First-principles data

ZrRhIn₂ (space group #139) by r²SCAN -> electrons per atom (filled shells, Zr 4d) 3.0, band centre from the Fermi level (filled shells, Zr 4d) -2.53 eV, electrons per atom (filled shells, Rh 4d) 8.3, band centre from the Fermi level (filled shells, Rh 4d) -2.84 eV, electrons per atom (filled shells, In 5s) 1.1, band centre from the Fermi level (filled shells, In 5s) -6.14 eV
CaScMg₄ (space group #216) by r²SCAN -> energy of formation -0.03 eV/atom
CaBO₂(OH) (space group #14) by r²SCAN -> gap slope with pressure 73.1 meV/GPa, calculated gap slope with log volume -5.26 eV, calculated least direct gap slope with log volume -5.29 eV, hydrostatic bulk modulus 72.0 GPa
cadmium telluride (space group #166) by r2SCAN shifted to the HSE06 gap with spin–orbit coupling -> refractive index at 589 nm (across c) 3.15, refractive index at 589 nm (along c) 2.91; vs expt.: CdTe (F-43m): refractive index = 2.69 (single crystal, typical value), refractive index = 2.67 (below the gap)